Calculated properties

Crystal & Space group & Theory & Remark & Result \\
\hline
Li3YP2 & P-3m1 & GGA-PBEsol & - & second-order elastic constant C44 57.65 GPa; Voigt-Reuss-Hill Poisson ratio ν_VRH 0.166; polycrystalline longitudinal elastic wave velocity v_l 6.797 km/s; polycrystalline transverse sound velocity 4.302 km/s; Debye temperature Θ_D from the average sound velocity 563.9 K \\
Pd2PtMg3 & P4/mmm & MACE-MPA-0 (machine-learned potential) & doubtful: it relaxed to a cell whose proportions differ from the given one's by over 8% & second-order elastic constant C44 61.92 GPa; Voigt-Reuss-Hill Poisson ratio ν_VRH 0.359; polycrystalline longitudinal elastic wave velocity v_l 4.029 km/s; polycrystalline transverse sound velocity 1.891 km/s; Debye temperature Θ_D from the average sound velocity 251.6 K \\
ZrAg3NaTe4 & P-43m & GGA-PBEsol & - & second-order elastic constant C44 3.15 GPa; Voigt-Reuss-Hill Poisson ratio ν_VRH 0.419; polycrystalline longitudinal elastic wave velocity v_l 2.681 km/s; polycrystalline transverse sound velocity 1.000 km/s; Debye temperature Θ_D from the average sound velocity 107.2 K \\
GaNiPdBa & R3m & MACE-MPA-0 (machine-learned potential) & - & second-order elastic constant C44 11.52 GPa; Voigt-Reuss-Hill Poisson ratio ν_VRH 0.326; polycrystalline longitudinal elastic wave velocity v_l 3.378 km/s; polycrystalline transverse sound velocity 1.716 km/s; Debye temperature Θ_D from the average sound velocity 201.0 K \\
CdAgNaGeSe4 & I-4 & GGA-PBEsol & - & second-order elastic constant C44 11.69 GPa; Γ-point frequency of the computational cell's topmost phonon branch 269.8 cm⁻¹; Voigt-Reuss-Hill Poisson ratio ν_VRH 0.392; polycrystalline longitudinal elastic wave velocity v_l 3.276 km/s; polycrystalline transverse sound velocity 1.382 km/s; Debye temperature Θ_D from the average sound velocity 155.4 K \\
Al6NiRu5 & P4/mmm & PET-OMat-S (machine-learned potential) & - & second-order elastic constant C44 115.3 GPa; Voigt-Reuss-Hill Poisson ratio ν_VRH 0.280; polycrystalline longitudinal elastic wave velocity v_l 6.463 km/s; polycrystalline transverse sound velocity 3.574 km/s; Debye temperature Θ_D from the average sound velocity 499.9 K \\
In2GaPAs2 & P3m1 & GGA-PBEsol & - & second-order elastic constant C44 28.72 GPa; Voigt-Reuss-Hill Poisson ratio ν_VRH 0.280; empirically predicted hardness H_V 4.861 GPa; polycrystalline longitudinal elastic wave velocity v_l 4.489 km/s; polycrystalline transverse sound velocity 2.482 km/s; Debye temperature Θ_D from the average sound velocity 280.0 K \\
AlGa4CuTe8 & P-42m & DFT-LDA & - & second-order elastic constant C44 28.45 GPa; Voigt-Reuss-Hill Poisson ratio ν_VRH 0.264; polycrystalline longitudinal elastic wave velocity v_l 3.483 km/s; polycrystalline transverse sound velocity 1.973 km/s; Debye temperature Θ_D from the average sound velocity 212.9 K \\